DFT-HSE06 run on β-Ga₂O₃ [C2/m], N-Ge pair (N(O)–Ge(Ga)), charge +1, spin 1/2, on the Ga site with 4 O at a mean 1.84 Å and the O site with 3 Ga at a mean 1.87 Å, about C1 symmetry, nucleus: Ga with 5 O at 1.94 to 2.09 Å and 1 N at 2.01 Å, 2.01 Å from the atom with the most spin finished: quadrupole coupling eQVzz/h of ⁶⁹Ga = 15.2 MHz, field-gradient asymmetry η = 0.55, net spin on the atom (in its Voronoi cell) = -0.005 electrons, net s spin on the atom (in its PAW sphere) = -0.005 electrons, net p spin on the atom (in its PAW sphere) = -0.007 electrons, net d spin on the atom (in its PAW sphere) = 0.002 electrons
a mean-field microkinetic model on RPBE//rev-vdW-DF2 (worse than guessing on published processes) run on thermal ALD of Ti5Si3 on Si/Ti-terminated Ti5Si3(0001) from TiF4, then SiH2Cl2, doses: 10 Pa for 2 s then 100 Pa for 10 s, with 5 s purges (remark: this model missed its lab check; some by-products' volatility is assumed; etching; that may be false, as this functional puts deposition too far uphill; the amount may depend on the film's assumed reach) finished: net Si growth per cycle (300 °C) = -5.6 atoms/nm², net Ti growth per cycle (300 °C) = -9.4 atoms/nm², net Si growth per cycle (400 °C) = -5.6 atoms/nm², net Ti growth per cycle (400 °C) = -9.4 atoms/nm²
PBE0-D3(BJ) on a saddle from the learned potential OrbMol-v2 run on gas-phase ligand exchange TiCpCl3 + AlH3 → TiHCl3 + AlH2Cp (remark: not checked against measurements; DFT didn't confirm this saddle) finished: transition-state electronic energy relative to the separated reactants (singlet path, step 2 of 2) = -8.8 kJ/mol
DFT-HSE06 run on a Si dangling bond (backed by three O) near the interface of SiO2 on Si0.5Ge0.5(001) strained to Si, 3.6 Å into the amorphous SiO2 from interface 2, total charge 0, reaction: Si-H + HCl → Si-Cl + H2 (remark: one path at one site in one model; not checked against measurements) finished: forward barrier = 1.66 eV
DFT-r2SCAN run on In-Ga-O in the amorphous phase (In:Ga at. ratio 1:1), O atom (bonded to 1 In and 2 Ga; 2.47 Å from the defect) at an O vacancy (charge +2; the missing O was bonded to 1 In and 3 Ga; nearest metals Ga at 2.2 Å, Ga at 2.3 Å, Ga at 2.3 Å, In at 2.7 Å and Ga at 3.0 Å) (remark: such values missed their lab check; a learned potential made the glass) finished: quadrupole coupling C_Q of ¹⁷O = 4.35 MHz, field-gradient asymmetry η = 0.66
r2SCAN+rVV10 run on amorphous SiO₂ with a surface OH density of 4.1 nm⁻², band of the symmetric Si-Cl stretch of Cl bonded to Si (one mode per cell) at the reacting site after the step O-H* + SiHCl3 → O-SiHCl2* + HCl, cell area 1.5 nm² (remark: one small patch, and a learned potential made the glass; the product may have lower forms) finished: mean length of the stretching bonds = 2.050 Å, Cartesian force constant between the bond's two atoms (along the bond) = 14.4 eV/Å²
rev-vdW-DF2 run on AlH(CH₃)₂* on acac-precovered NiAl(110) (mixed Al–Ni termination, 2.4 acac ligands/nm²), 1.64 nm² cell, acac: acetylacetonate (remark: this method missed its lab check on clean surfaces; an adsorbed state may be short-lived; the clean surface's cell may differ in width) finished: change in adsorption energy from the clean surface (positive if weaker) = 0.19 eV
harmonic transition-state theory on r2SCAN+rVV10//rev-vdW-DF2 run on reaction Ti(N(CH3)2)2Cl2* + H* → Ti(N(CH3)2)Cl2* + HN(CH3)2* on Si-terminated C49-TiSi2(021) (axes a < c < b) (remark: the same calculation in rev-vdW-DF2 missed its lab check on barriers) finished: log10 of the forward rate constant in s⁻¹ (200 °C, per site at unit coverages) = -7.5, log10 of the forward rate constant in s⁻¹ (300 °C, per site at unit coverages) = -3.8, log10 of the forward rate constant in s⁻¹ (400 °C, per site at unit coverages) = -1.3, log10 of the backward rate constant in s⁻¹ (300 °C, per site at unit coverages) = -2.3
transition-state theory on r2SCAN+rVV10 run on InN(0001)-(2×2)-In_ad, clean surface, reaction C3H8(g) → CH(CH3)2* + H* (dissociative adsorption; CH(CH3)2 goes to the In adatom and H to the In rest atom) at an adatom and the nearest rest atom (bare In and bare In), 1.30 nm² surface cell (remark: this method missed its lab check on barriers; the path was followed in a higher electronic state) finished: log10 of the rate of crossing the barrier in s⁻¹ (from the gas at 1 Torr, per free site, 400 °C) = -7.8, log10 of the rate of crossing the barrier in s⁻¹ (from the gas at 1 Torr, per free site, 550 °C) = -6.0, log10 of the rate of crossing the barrier in s⁻¹ (from the gas at 1 Torr, per free site, 700 °C) = -4.7
rev-vdW-DF2 run on bilayer of GaSe-type Ga2SSe (S-Ga-Ga-Se from the bottom) on ZrS2 in AbC AbbA stacking, site order bottom to top, uppercase = anion, coherently strained layers (remark: not checked against measurements) finished: calculated band gap = 0.77 eV
ωB97M-V/SMD//B3LYP-D4 run on the aqueous cleavage of the Si-N bond of SiF3-N(CH3)SiH3 (a cluster model of SiCN) by H3PO4, 3 further explicit waters, etchant at 1 mol/L, associative path (remark: this method missed its lab check; the change with temperature is unreliable; rough, as its top isn't a saddle; ωB97M-V's Si-N barriers are far below those from measured etch rates) finished: Gibbs energy barrier at 80 °C (largest rise from the reactants or any minimum reached first) = 47.8 kJ/mol, log10 of the Eyring rate per bond in s⁻¹ (80 °C, 1 mol/L of etchant) = 5.8, Gibbs energy barrier at 160 °C (largest rise from the reactants or any minimum reached first) = 63.5 kJ/mol, log10 of the Eyring rate per bond in s⁻¹ (160 °C, 1 mol/L of etchant) = 5.3
rev-vdW-DF2 run on loss of one H atom from adsorbed HCOOH to the Mo(321) surface, leaving HCOO* and H*, at a bromine precoverage of 6.3 atoms per nm², surface cell area 1.11 nm² (remark: not checked against measurements) finished: reaction energy (each species adsorbed separately) = -1.05 eV
r2SCAN+rVV10 run on Ta(NtBu)(NEt2)3 adsorbed on bare Pd(111), coverage 0.61 per nm², intact finished: deformation energy of the surface = 0.23 eV, deformation energy of the adsorbate = 3.65 eV, interaction energy of the deformed adsorbate and surface = -6.96 eV, nonlocal dispersion term of the adsorption energy = -1.87 eV
HISS run on an N vacancy near the interface of Si3N4 on the polar faces of Al0.25Ga0.75N, 1.4 Å into the Al0.25Ga0.75N from interface 1, the metal face, (0001), of Al0.25Ga0.75N against Si3N4 (remark: one site in one model; shallow levels aren't counted) finished: stable charge with the Fermi level at the VBM of Al0.25Ga0.75N = 3 e, stable charge with the Fermi level at the CBM of Al0.25Ga0.75N = -1 e
HSE06 on r2SCAN geometries run on Ga-Zn-O in the amorphous phase (Ga:Zn at. ratio 5:1), Ga atom (bonded to 4 O; 3.90 Å from the defect) at an O vacancy (charge 0; the missing O was bonded to 3 Ga; nearest metals Ga at 1.3 Å, Ga at 1.4 Å, Ga at 3.0 Å, Ga at 3.2 Å and Ga at 3.5 Å) (remark: such values missed their lab check; a learned potential made the glass; includes a lasting rearrangement of the glass) finished: quadrupole coupling C_Q of ⁷¹Ga = -12.1 MHz
ωB97X-D3(BJ) run on SiCl(NH₂)₃ + NH₃ → Si(NH₂)₄ + HCl protolysis transition state in the gas phase, S = 0 pathway, step 1 of 2 finished: H-Cl distance (bond that the reaction forms) = 2.16 Å, H-Cl Mayer bond order (bond that the reaction forms) = 0.14
PBEsol on HSE06 geometries run on HfZrO4 [Pc], Ga on Hf's site next to Ta on Hf's site, polar orthorhombic phase, Hf and Zr in alternate (001) planes, charge -1, spin 1/2, about C1 symmetry, nucleus: Hf with 7 O at 2.04 to 2.26 Å, 3.77 Å from the atom with the most spin (remark: hardly checked against measurements for such a metal; the isotropic part lacks core polarization) finished: isotropic ¹⁷⁷Hf hyperfine coupling a = 2.88 MHz, axial ¹⁷⁷Hf hyperfine coupling b (A∥ = a + 2b) = 0.55 MHz
rev-vdW-DF2 run on parallel bilayer of GaSe-type AlSe in AbbA AbbA stacking, registry given bottom first, anions in caps (remark: not checked against measurements; sensitive to the choice of valence shells) finished: energy relative to AbbA BccB stacking = 64.83 meV per unit cell, interlayer spacing between the facing atomic planes = 3.865 Å
PBEsol on HSE06 geometries run on m-HfO₂, Zr-C pair (Zr(Hf)–C(O)), charge +1, spin 1/2, on the O site with 3 Hf at a mean 2.08 Å, about C1 symmetry, nucleus: Hf with 7 O at 2.05 to 2.24 Å, 2.99 Å from the atom with the most spin (remark: the isotropic part lacks core polarization) finished: isotropic ¹⁷⁷Hf hyperfine coupling a = 11.3 MHz, axial ¹⁷⁷Hf hyperfine coupling b (A∥ = a + 2b) = 1.09 MHz
r2SCAN with a full core hole run on a-InGaZnO (In:Ga:Zn = 2:1:3), hydroxyl's O at interstitial H (charge +1) (remark: such values missed their lab check; a learned potential made the glass; some sites include a lasting rearrangement of the glass) finished: onset of the O K-edge absorption (where the cross-section reaches 0.25 Mb, with 1 eV broadening, calibrated to ZnO's measured peak, mean over the 5 sites where it's bonded to 1 In, 1 Ga and 1 Zn) = 533.56 eV, onset of the O K-edge absorption (where the cross-section reaches 0.25 Mb, with 1 eV broadening, calibrated to ZnO's measured peak, mean over the 5 sites where it's bonded to 1 In and 2 Zn) = 533.38 eV, onset of the O K-edge absorption (where the cross-section reaches 0.25 Mb, with 1 eV broadening, calibrated to ZnO's measured peak, mean over the 5 sites where it's bonded to 3 Zn) = 533.80 eV, centroid of the O K-edge absorption (over 528 to 548 eV, with 1 eV broadening, calibrated to ZnO's measured peak, mean over 29 sites) = 539.36 eV, centroid of the O K-edge absorption (over 528 to 548 eV, with 1 eV broadening, calibrated to ZnO's measured peak, lowest of 29 sites) = 538.88 eV, centroid of the O K-edge absorption (over 528 to 548 eV, with 1 eV broadening, calibrated to ZnO's measured peak, highest of 29 sites) = 539.85 eV
DFT-HSE06 run on MgZn7Se8 [F-43m], Ir on Zn's site, an ordered alloy, on the 4b site with 4 Se neighbours at a mean 2.47 Å finished: emission width at 300 K (electron capture at charge +1) = 0.31 eV
PBEsol + Landauer transport run on Cl substituting for Cu at the Σ5 (310)[001] symmetric tilt grain boundary in θ-CuAl2, solute coverage 2.2 atoms/nm² (remark: the same calculation in r2SCAN missed its lab check on pure metals' clean boundaries; may include another fault beside the boundary; the solute changed the boundary's structure; may not be converged) finished: specific resistance added to the clean boundary's = 0.684 fΩ m², specific resistance = 1.13 fΩ m², mean electron reflection probability = 51.9 %, Landauer conductance per area = 0.4593 ×10¹⁵ S/m²
ωB97M-V//ωB97X-D3(BJ) run on gas-phase ligand exchange Ti(N(CH3)2)3Cp + SiH2Cl2 → Ti(N(CH3)2)2CpCl + SiH2ClN(CH3)2 (remark: not checked against measurements) finished: activation enthalpy at 298 K (from separated reactants, singlet path) = 19.4 kJ/mol
DFT-r2SCAN run on beta-SiC, vanadium replacing C, net charge +1 e, 2 unpaired e⁻, V relaxed off-site as in an interstitial-vacancy complex finished: on-site force constant of V (softest direction) = 12.3 eV/Å², on-site force constant of V (intermediate direction) = 28.8 eV/Å², on-site force constant of V (stiffest direction) = 31.5 eV/Å²
HSE06-D3(BJ)//r2SCAN+rVV10 run on 2×1-reconstructed Si(001) with rebonded SB steps, otherwise H-terminated, reaction SiH2Cl2(g) → SiH2Cl* + Cl* (dissociative adsorption) at two neighbouring rebonded atoms at a step's foot (bare Si and bare Si), 4.73 nm² surface cell (remark: r2SCAN+rVV10 missed its lab check on barriers; a lower path may exist) finished: activation barrier (from the adsorbed state) = 0.08 eV, transition-state energy (relative to the separated reactants) = -0.43 eV, reverse barrier = 2.32 eV, overall barrier (largest rise from any state to a later one) = 0.08 eV
harmonic transition-state theory on r2SCAN+rVV10//rev-vdW-DF2 run on reaction MoO₂Cl₂* → MoOCl₂* + O* on Si-terminated tetragonal MoSi₂(112) precovered with 6.5 CH₃ per nm², surface cell area 1.24 nm² (remark: the same calculation in rev-vdW-DF2 missed its lab check on clean surfaces' barriers; the layer has a lower arrangement that the search missed; the surface itself rearranges; the layer rearranges into a higher form than its reference, and a lower one may exist; may include a further rebuilding of the surface; may be too fast, as any rise to the separated fragments isn't counted) finished: log10 of the reaction probability per collision from the gas (300 °C, if the layer doesn't block it) = 0.0
DFT-r2SCAN run on amorphous In-Zn oxide (In:Zn = 2:1), O atom (bonded to 2 In and 2 Zn; 2.61 Å from the defect) at interstitial H (charge -1; as H on metal; nearest metals Zn at 2.0 Å, In at 2.0 Å, Zn at 2.0 Å, Zn at 2.3 Å and Zn at 3.1 Å) (remark: such values missed their lab check; a learned potential made the glass; it may ionize in a larger cell; usually not the lowest form at this charge) finished: quadrupole coupling C_Q of ¹⁷O = 2.44 MHz, field-gradient asymmetry η = 0.25
ωB97M-V/SMD//B3LYP-D4 run on aqueous-phase germanium–silicon bond oxidation of Ge(SiH₃)₂(OH)-SiH₃ (a model cluster for SiGe) with H₂O₂ as the oxidant and F⁻ present, stepwise oxidation mechanism, with 3 additional explicit waters, etchant as a preformed complex at 1 M (remark: this method missed its lab check) finished: Gibbs energy of the reactant complex relative to the separated reactants (25 °C) = 7.6 kJ/mol, Gibbs energy of the first transition state relative to the separated reactants (Si-F forms, 25 °C) = 43.0 kJ/mol, Gibbs energy of the first intermediate relative to the separated reactants (with the bond whole, 25 °C) = 12.1 kJ/mol, Gibbs energy of the second intermediate relative to the separated reactants (with the bond broken and nothing in its place, 25 °C) = 15.4 kJ/mol, Gibbs energy of the third intermediate relative to the separated reactants (with the bond broken and nothing in its place, 25 °C) = 2.0 kJ/mol, Gibbs energy of the fourth transition state relative to the separated reactants (Si-F breaks, 25 °C) = 51.0 kJ/mol
transition-state theory on PBEsol run on a single Al adatom on Hf(0001) (remark: the same calculation in r2SCAN+rVV10 missed its lab check on barriers) finished: rate per path of hopping in the easiest direction (25 °C) = 1.7e+09 s⁻¹, rate per path of hopping in the easiest direction (100 °C) = 8.2e+09 s⁻¹, rate per path of hopping in the easiest direction (250 °C) = 5e+10 s⁻¹, rate per path of hopping in the easiest direction (400 °C) = 1.4e+11 s⁻¹
DFT-r2SCAN run on AlN (aluminum nitride), Zn-Mg pair (Zn(Al)–Mg(Al)), global-minimum configuration found for each charge state (remark: not checked against measurements) finished: lowest principal value of the elastic dipole (positive if it expands the crystal) (charge -1, Fermi level at the valence band top) = 0.5 eV, middle principal value of the elastic dipole (positive if it expands the crystal) (charge -1, Fermi level at the valence band top) = 16.5 eV, highest principal value of the elastic dipole (positive if it expands the crystal) (charge -1, Fermi level at the valence band top) = 17.0 eV
HSE06-D3(BJ)//r2SCAN+rVV10 run on fluorinated α-Al₂O₃(0001), θ(F) = 15.3 nm⁻², ligand transfer F* + Al(CH3)3 → CH3* + AlF(CH3)2, which hands CH3 to a top Al atom (originally bonded to 3 O and 3 F; already with 2 CH3 in place of as many F), 1.37 nm² surface cell (remark: r2SCAN+rVV10 missed its lab check on barriers; a lower path may exist; a surface atom is also pulled from its site; other bonds change too; the saddle may be that of another motion) finished: activation barrier (from the adsorbed state) = 1.37 eV, transition-state energy (relative to the separated reactants) = 0.81 eV, reverse barrier (from an intermediate) = 0.74 eV, overall barrier (largest rise from any state to a later one, desorption included) = 2.18 eV
RPBE//rev-vdW-DF2 run on RhH(CO)₄* dissociation into RhH(CO)₃* and CO* on H-precovered Rh(111) (9.9 H/nm²), surface cell area 1.01 nm² (remark: an adsorbed state may be short-lived; it may split as it lands; the top lies below the separated reactants or products) finished: activation barrier from the adsorbed reactant = -0.01 eV